Computed values

Calculations on the reaction Ge-H* + Ta(NMe2)5 → Ge-NMe2* + TaH(NMe2)4 (ligand's swap with surface hydrogen) on germanium (100)-(2×1) surface, dimer dangling bonds each saturated by one H (lateral cell area of 1.28 nm²) with r²SCAN+rVV10 yield a zero-point correction to E_ads before reaction of 0.01 eV and a ΔZPE of reaction (separated reactants → separated products) of 0.01 eV.

Calculations on the band of the antisymmetric deformation of SiH3 bonded to Si (2 modes per cell) at the reacting site after the step Si2H6(g) → Si2H5* + H* (at two bonded surface atoms (bare Si and bare Ge)) on (110)-oriented silicon with hydrogen surface termination outside the reaction site (A_cell = 1.3 nm²) with rev-vdW-DF2 (remark: not checked against measurements; the product may have lower forms) yield an integrated IR absorption intensity per cell, polarised along the surface normal of 50 km/mol.

Calculations on the reactant-side complex (gas-phase ligand exchange, WCl5 + Al(C2H5)3 → W(C2H5)Cl4 + Al(C2H5)2Cl) (spin multiplicity 2) with r²SCAN-D4//ωB97X-D3(BJ) (remark: not checked against measurements; strong spin-orbit coupling is left out) yield an enthalpy change from the free reactants at 298 K of -41.7 kJ mol⁻¹.

With transition-state theory on rev-vdW-DF2 on r²SCAN+rVV10 geometries, we obtain for one Ar atom on free-standing graphene with a four-atom hole (one C and its three neighbours) (remark: not checked against measurements; assumes that the spin changes freely; rough, by a factor of ten or more; no tunnelling) a common logarithm of the passage rate in s⁻¹ through one opening from gas at 1 bar and 25 °C of -80.6 and a common logarithm of the passage rate in s⁻¹ through one opening from gas at 1 bar and 400 °C of -32.6.

Calculations on an intermediate of the gas-phase protolysis MoCp2Cl2 + N2H4 → Mo(NH2NH)Cp2Cl + HCl (S = 0, reacting bonds present: only the original H-N and the newly formed Mo-N) with ωB97X-D3(BJ) yield a Mo–Cl separation for the bond that undergoes scission in the reaction of 3.92 Å, a Mo-Cl MBO (bond broken on reaction) of 0.07, a H–N separation for the bond that undergoes scission in the reaction of 1.06 Å, a H-N MBO (bond broken on reaction) of 0.80, a d(Mo–N) for the bond formed by the reaction of 2.20 Å and a Mo-N MBO (bond formed on reaction) of 0.69.

With DD-r²SCAN, we obtain for C substituting for O adjacent to C substituting for O in α-Al2O3 [R-3c, No. 167] (ground-state configuration in each charge state) (remark: not checked against measurements) an E(+1/+2) - E_VBM of 4.61 eV, a pressure coefficient of ε(+2/+1) − EV of -8 meV/GPa and a shift per unit pressure of the (+2/+1) trap depth measured from the conduction band edge, EC − ET of 58 meV/GPa.

Calculations on Ca diffusion by exchange with a vacancy in NbSi2 [P6222, No. 180] (on the Si sublattice, in a pair with one Si vacancy) with PBEsol on r²SCAN geometries (remark: not checked against measurements) yield a solute–vacancy binding energy (positive = attractive) of 1.46 eV.

With HSE06, we obtain for a Zn atom (bonded to 3 O at 1.98 to 2.23 Å and 1 Ga at 2.56 Å; 1.5 Å from the defect's centre; 6.5 Å into the amorphous InGa3Zn2O8 from the interface) at an O vacancy (charge 0; 6.5 Å into the amorphous InGa3Zn2O8 from the interface) in a stack of a-Al2O3-coated a-InGa3Zn2O8 (remark: one small model of the interface) a ground-state intrinsic atomic orbital charge q_IAO of Zn of 1.29 e.